First-principles data

DFT (r2SCAN) run on MgSiF6 [Pn-3] finished: shear modulus μ = 45 GPa, modulus of elasticity in tension = 98 GPa
DFT (r2SCAN) run on InOsO4 [P2_12_12] finished: calculated band gap = 0.30 eV